CrGeO4 (I41md), (110) surface, 4.4 Å film | PBEsol+DMFT | calculated band-gap energy: 0.33 eV
VSnPtS6 (Cm) | HSE06+D3(BJ) | calculated band-gap energy: 0.00 eV
SrCaAu2Zn2 (P-3m1) | BEEF-vdW | calculated band-gap energy: 0.00 eV
(010) monoclinic B4NP2As surface (Cm, monoclinic), 6.1 Å thin film | DFT (PBEsol) | calculated band-gap energy: 1.08 eV
monoclinic PdPtNi3GeSi3 (Pm, monoclinic) | LAK | calculated band-gap energy: 0.00 eV
(100) tetragonal La2Rh2Pd surface (P4/mbm, tetragonal), 3.7 Å thin film | HISS | calculated band-gap energy: 0.00 eV
(100) tetragonal Ti3Ru4Al surface (I4/mmm, tetragonal), 4.3 Å thin film | hybrid DFT (HSE06) | calculated band-gap energy: 0.00 eV
MnFeAl4 (P4/mmm), (101) surface, 11.3 Å film | DFT (PBEsol) (remark: doubtful) | calculated band-gap energy: 0.00 eV
hexagonal AuAg5 (P-62m, hexagonal) | GAM | calculated band-gap energy: 0.00 eV
(110) monoclinic Sc3Te4 surface (C2/m, monoclinic), 7.8 Å thin film | hybrid DFT (HSE06) | calculated band-gap energy: 0.00 eV
SrTiSn3 (P63/mmc) | r²SCAN+SOC | calculated band-gap energy: 0.00 eV
trigonal MgZn3Se3Te (P3m1, trigonal) | hybrid DFT (HSE06) | calculated band-gap energy: 1.51 eV
(101) L10 VPt surface, 6.6 Å thin film | DFT (r2SCAN) | calculated band-gap energy: 0.00 eV
(11-20) trigonal BeCdZnTe3 surface (P3m1, trigonal), 4.3 Å thin film | hybrid DFT (HSE06) | calculated band-gap energy: 3.24 eV
(001) orthorhombic Cu2Al surface (Cmcm, orthorhombic), 8.5 Å thin film | mBEEF | calculated band-gap energy: 0.00 eV
FrZnBi, (11-20)-oriented film, slab thickness of about 9 Å | DFT (r2SCAN) | calculated band-gap energy: 0.90 eV